Simulation summary

Compound  Space group  Theory  Shortest Au–F bond length [Å]
Au2F5  C2/c  r²SCAN  1.94